Simulation summary

1. amorphous InGaZnO4, O atom (neighbours Ga at 1.84 Å (which has 3 O), In at 2.06 Å (5 O), In at 2.11 Å (6 O); 2.64 Å from the defect) at an O vacancy (charge +1; the missing O was bonded to 1 In, 2 Ga and 1 Zn; nearest metals Ga at 1.8 Å, Zn at 2.1 Å, In at 2.3 Å, Ga at 2.3 Å and Ga at 3.4 Å): LAK on r2SCAN geometries (remark: a learned potential made the glass; it may ionize in a larger cell; this form is never the stable one in HSE06) net s spin on the atom (in its PAW sphere) 0.005 electrons, net p spin on the atom (in its PAW sphere) 0.046 electrons